| compound | symmetry | system | method | remark | result | lab value |
|---|---|---|---|---|---|---|
| tetragonal CuPd2Sc | I4/mmm | (100) face, 8.0 Å thick film | r2SCAN+SOC | - | computed E_g 0.00 eV | - |
| monoclinic Au8Mg2Pd | C2/m | - | r2SCAN meta-GGA | - | cell volume per atom 17.1 Å3/atom | - |
| rhombohedral NOY2 | R-3m | (11-20) face, 10.2 Å thick film | HSE06 hybrid DFT | - | computed E_g 0.00 eV | - |
| CaIrGa3 | I4mm | (100) surface, 8.4 Å film | r2SCAN meta-GGA | - | vacuum work function 3.60 eV | - |
| auricupride (AuCu3) | - | Ga_Cu center, 1-in-24 replacement | GGA-PBEsol | doubtful | density of states within about 0.4 eV of the Fermi energy 0.302 states/eV per atom | - |
| monoclinic Ru2Si4Zr3 | C2/m | neutral v_Si center (9-fold site), 27-atom host supercell, chemical potentials taken from the elemental phases | PET-OMAD-S (machine-learned potential) | - | defect formation energy 3.52 eV | - |
| tetragonal AsPdY | P4/nmm | P_As center, 1-in-8 replacement | MACE-MPA-0 (machine-learned potential) | - | energy of substitution -0.08 eV | - |
| WMo11 | Immm | neutral W-on-Mo antisite (site 2 of 5), 24-atom cell, Mo-rich | HSE06 hybrid DFT | doubtful: it includes the strain energy of another functional's geometry | defect formation energy -0.07 eV | - |
| tetragonal GeRu8Si7 | P4/mmm | neutral Ge_Si center (site 1 of 5), 32 atoms per supercell | r2SCAN meta-GGA | - | density of states within about 0.4 eV of the Fermi energy 0.154 states/eV per atom | - |
| monoclinic Sb4Te3 | C2/m | As_Sb center (site 4 of 4), 1-in-24 replacement | PET-OMat-S+D3(BJ) (machine-learned potential) | - | energy of substitution 0.32 eV | - |
| rhombohedral Bi3S6Sc | R-3 | - | GGA-PBEsol | - | lattice constant a 11.57 Å; c 13.27 Å | - |
| cubic B6O13Zn4 | I-43m | - | HSE06 hybrid DFT | - | lattice constant a 7.467 Å | a = 7.466 Å (sodalite type) |